According to r2SCAN+rVV10 with HSE06 band edges, Te-site Br in β-GaTe has a (1+/1−) thermodynamic transition level above the valence band edge of 0.64 eV and a (1+/1−) thermodynamic transition level below the conduction band edge of 0.25 eV. According to r2SCAN+rVV10, Ti2PS2 in R-3m has a relaxation strain of the exfoliated layer of 0.0 %, an interlayer spacing in the crystal of 8.63 Å and a shortest distance between atoms in adjacent layers of 3.52 Å. According to r2SCAN meta-GGA, the (112) facet of Ba5Si3 in P4/ncc (Ba termination above Ba and Ba) has a work function φ of 1.9 eV. At the r2SCAN meta-GGA level, the (10-1) facet of BaLaBS4 in P21/m (B termination above S, from the bulk band edges) shows an electron affinity χ of 2.5 eV.